DFT results

When the gas-phase reaction AlCl2(NHMe) → AlHCl2 + HN=CH2 is calculated with transition-state theory on PBE0-D3(BJ) (remark: not checked against measurements; the saddle lies below the separated products), the log10 of the high-pressure-limit rate constant in s⁻¹ at 200 °C is -5.5, the log10 of the high-pressure-limit rate constant in s⁻¹ at 300 °C is -2.3 and the log10 of the high-pressure-limit rate constant in s⁻¹ at 400 °C is 0.0.

When the gas-phase reaction Zr(nPr)(NMe2)3 → ZrH(NMe2)3 + propene is calculated with transition-state theory on ωB97M-V//PBE0-D3(BJ) (remark: not checked against measurements), the log10 of the high-pressure-limit rate constant in s⁻¹ at 200 °C is -1.6, the log10 of the high-pressure-limit rate constant in s⁻¹ at 300 °C is 1.0 and the log10 of the high-pressure-limit rate constant in s⁻¹ at 400 °C is 2.8.

When the gas-phase reaction SiH3(NsBu2) → SiH2 + HNsBu2 is calculated with transition-state theory on ωB97M-V//PBE0-D3(BJ) (remark: not checked against measurements), the log10 of the high-pressure-limit rate constant in s⁻¹ at 200 °C is -17.5, the log10 of the high-pressure-limit rate constant in s⁻¹ at 300 °C is -12.2 and the log10 of the high-pressure-limit rate constant in s⁻¹ at 400 °C is -8.4.

We ran transition-state theory on ωB97M(2)//PBE0-D3(BJ) on the gas-phase reaction GaH2Ph → GaH + C6H6 (remark: not checked against measurements) and found that its log10 of the high-pressure-limit rate constant in s⁻¹ at 200 °C is -16.7, its log10 of the high-pressure-limit rate constant in s⁻¹ at 300 °C is -11.4 and its log10 of the high-pressure-limit rate constant in s⁻¹ at 400 °C is -7.7.

When the gas-phase reaction SiH3(NEt2) → SiH(NEt2) + H2 is calculated with transition-state theory on PBE0-D3(BJ) (remark: not checked against measurements), the log10 of the high-pressure-limit rate constant in s⁻¹ at 200 °C is -13.4, the log10 of the high-pressure-limit rate constant in s⁻¹ at 300 °C is -8.7 and the log10 of the high-pressure-limit rate constant in s⁻¹ at 400 °C is -5.4.

When the gas-phase reaction AlH2(iBu) → AlH3 + Me2C=CH2 is calculated with transition-state theory on ωB97M-V//PBE0-D3(BJ) (remark: not checked against measurements; the saddle lies below the separated products), the log10 of the high-pressure-limit rate constant in s⁻¹ at 200 °C is 1.9, the log10 of the high-pressure-limit rate constant in s⁻¹ at 300 °C is 3.8 and the log10 of the high-pressure-limit rate constant in s⁻¹ at 400 °C is 5.1.

We ran transition-state theory on PBE0-D3(BJ) on the gas-phase reaction Hf(NMe2)3(OEt) → Hf(NMe2)3(OH) + C2H4 (remark: not checked against measurements) and found that its log10 of the high-pressure-limit rate constant in s⁻¹ at 200 °C is -17.5, its log10 of the high-pressure-limit rate constant in s⁻¹ at 300 °C is -12.1 and its log10 of the high-pressure-limit rate constant in s⁻¹ at 400 °C is -8.3.

We ran transition-state theory on r2SCAN-D4//PBE0-D3(BJ) on the gas-phase reaction Ta(NEt2)5 → Ta(NHEt)(NEt2)4 + C2H4 (remark: not checked against measurements) and found that its log10 of the high-pressure-limit rate constant in s⁻¹ at 200 °C is -17.9, its log10 of the high-pressure-limit rate constant in s⁻¹ at 300 °C is -12.4 and its log10 of the high-pressure-limit rate constant in s⁻¹ at 400 °C is -8.6.

We ran transition-state theory on ωB97M-V//PBE0-D3(BJ) on the gas-phase reaction Sr(NEtMe)2 → SrH(NEtMe) + MeN=CHMe (remark: not checked against measurements; the saddle lies below the separated products) and found that its log10 of the high-pressure-limit rate constant in s⁻¹ at 200 °C is 3.7, its log10 of the high-pressure-limit rate constant in s⁻¹ at 300 °C is 6.1 and its log10 of the high-pressure-limit rate constant in s⁻¹ at 400 °C is 7.3.

We ran transition-state theory on r2SCAN-D4//PBE0-D3(BJ) on the gas-phase reaction TaF4(NiPr2) → TaHF4 + iPrN=CMe2 (remark: not checked against measurements; the saddle lies below the separated products) and found that its log10 of the high-pressure-limit rate constant in s⁻¹ at 200 °C is -5.7, its log10 of the high-pressure-limit rate constant in s⁻¹ at 300 °C is -2.4 and its log10 of the high-pressure-limit rate constant in s⁻¹ at 400 °C is -0.1.

When the gas-phase reaction ZnH(NEt2) → ZnH(NHEt) + C2H4 is calculated with transition-state theory on ωB97M-V//PBE0-D3(BJ) (remark: not checked against measurements), the log10 of the high-pressure-limit rate constant in s⁻¹ at 200 °C is -16.6, the log10 of the high-pressure-limit rate constant in s⁻¹ at 300 °C is -11.3 and the log10 of the high-pressure-limit rate constant in s⁻¹ at 400 °C is -7.5.

When the gas-phase reaction TiCl3(OiPr) → TiHCl3 + Me2CO is calculated with transition-state theory on ωB97M(2)//PBE0-D3(BJ) (remark: not checked against measurements; the saddle lies below the separated products; a structure keeps a stray imaginary mode), the log10 of the high-pressure-limit rate constant in s⁻¹ at 200 °C is -10.3, the log10 of the high-pressure-limit rate constant in s⁻¹ at 300 °C is -6.1 and the log10 of the high-pressure-limit rate constant in s⁻¹ at 400 °C is -3.2.

We ran transition-state theory on r2SCAN-D4//PBE0-D3(BJ) on the gas-phase reaction Zr(NMe2)3(NEt2) → Zr(NHEt)(NMe2)3 + C2H4 (remark: not checked against measurements) and found that its log10 of the high-pressure-limit rate constant in s⁻¹ at 200 °C is -15.9, its log10 of the high-pressure-limit rate constant in s⁻¹ at 300 °C is -10.8 and its log10 of the high-pressure-limit rate constant in s⁻¹ at 400 °C is -7.2.

When the gas-phase reaction Cd(NEt2)2 → CdH(NEt2) + EtN=CHMe is calculated with transition-state theory on r2SCAN-D4//PBE0-D3(BJ) (remark: not checked against measurements), the log10 of the high-pressure-limit rate constant in s⁻¹ at 200 °C is -5.2, the log10 of the high-pressure-limit rate constant in s⁻¹ at 300 °C is -1.9 and the log10 of the high-pressure-limit rate constant in s⁻¹ at 400 °C is 0.3.

When the gas-phase reaction In(OtBu)3 → In(OH)(OtBu)2 + Me2C=CH2 is calculated with transition-state theory on CCSD(T)//PBE0-D3(BJ) (remark: not checked against measurements), the log10 of the high-pressure-limit rate constant in s⁻¹ at 200 °C is -13.2, the log10 of the high-pressure-limit rate constant in s⁻¹ at 300 °C is -8.3 and the log10 of the high-pressure-limit rate constant in s⁻¹ at 400 °C is -4.8.

We ran transition-state theory on r2SCAN-D4//PBE0-D3(BJ) on the gas-phase reaction Si(NHEt)(NMe2)3 → Si(NH2)(NMe2)3 + C2H4 (remark: not checked against measurements) and found that its log10 of the high-pressure-limit rate constant in s⁻¹ at 200 °C is -17.8, its log10 of the high-pressure-limit rate constant in s⁻¹ at 300 °C is -12.4 and its log10 of the high-pressure-limit rate constant in s⁻¹ at 400 °C is -8.5.

We ran transition-state theory on r2SCAN-D4//PBE0-D3(BJ) on the gas-phase reaction InMe2(O2CH) → InHMe2 + CO2 (remark: not checked against measurements) and found that its log10 of the high-pressure-limit rate constant in s⁻¹ at 200 °C is -1.5, its log10 of the high-pressure-limit rate constant in s⁻¹ at 300 °C is 1.2 and its log10 of the high-pressure-limit rate constant in s⁻¹ at 400 °C is 3.0.

When the gas-phase reaction HfCp(NMe2)3 → HfCpH(NMe2)2 + MeN=CH2 is calculated with transition-state theory on r2SCAN-D4//PBE0-D3(BJ) (remark: not checked against measurements), the log10 of the high-pressure-limit rate constant in s⁻¹ at 200 °C is -9.0, the log10 of the high-pressure-limit rate constant in s⁻¹ at 300 °C is -5.2 and the log10 of the high-pressure-limit rate constant in s⁻¹ at 400 °C is -2.6.

We ran transition-state theory on ωB97M-V//PBE0-D3(BJ) on the gas-phase reaction As(NiPr2)3 → AsH(NiPr2)2 + iPrN=CMe2 (remark: not checked against measurements) and found that its log10 of the high-pressure-limit rate constant in s⁻¹ at 200 °C is -16.7, its log10 of the high-pressure-limit rate constant in s⁻¹ at 300 °C is -11.4 and its log10 of the high-pressure-limit rate constant in s⁻¹ at 400 °C is -7.7.

When the gas-phase reaction SnH3(OiPr) → SnH3(OH) + propene is calculated with transition-state theory on PBE0-D3(BJ) (remark: not checked against measurements), the log10 of the high-pressure-limit rate constant in s⁻¹ at 200 °C is -13.5, the log10 of the high-pressure-limit rate constant in s⁻¹ at 300 °C is -8.7 and the log10 of the high-pressure-limit rate constant in s⁻¹ at 400 °C is -5.3.

When the gas-phase reaction InH2(NHtBu) → InH2(NH2) + Me2C=CH2 is calculated with transition-state theory on ωB97M-V//PBE0-D3(BJ) (remark: not checked against measurements), the log10 of the high-pressure-limit rate constant in s⁻¹ at 200 °C is -18.1, the log10 of the high-pressure-limit rate constant in s⁻¹ at 300 °C is -12.6 and the log10 of the high-pressure-limit rate constant in s⁻¹ at 400 °C is -8.6.

When the gas-phase reaction CoHCl → Co + HCl is calculated with transition-state theory on ωB97M(2)//PBE0-D3(BJ) (remark: not checked against measurements), the log10 of the high-pressure-limit rate constant in s⁻¹ at 200 °C is -11.0, the log10 of the high-pressure-limit rate constant in s⁻¹ at 300 °C is -6.7 and the log10 of the high-pressure-limit rate constant in s⁻¹ at 400 °C is -3.7.

When the gas-phase reaction InH2(OiPr) → InH3 + Me2CO is calculated with transition-state theory on CCSD(T)//PBE0-D3(BJ) (remark: not checked against measurements), the log10 of the high-pressure-limit rate constant in s⁻¹ at 200 °C is 1.3, the log10 of the high-pressure-limit rate constant in s⁻¹ at 300 °C is 3.4 and the log10 of the high-pressure-limit rate constant in s⁻¹ at 400 °C is 4.8.

We ran transition-state theory on PBE0-D3(BJ) on the gas-phase reaction CrO2(NMe2)2 → CrO2H(NMe2) + MeN=CH2 (remark: not checked against measurements) and found that its log10 of the high-pressure-limit rate constant in s⁻¹ at 200 °C is -11.9, its log10 of the high-pressure-limit rate constant in s⁻¹ at 300 °C is -7.5 and its log10 of the high-pressure-limit rate constant in s⁻¹ at 400 °C is -4.4.